DFT results

| Crystal | Space group | Functional | Remark | ΔH_mix relative to Al2S3 (I41md) and Al2Te3 (I41md) [meV/atom] |
|---|---|---|---|---|
| ordered Al2Te1.5S1.5 | Cm | DFT (PBEsol) | - | -24.94 |
| ordered Al2Te0.5S2.5 | Imm2 | PBE0 | doubtful: it includes the strain energy of another functional's geometry | -12.32 |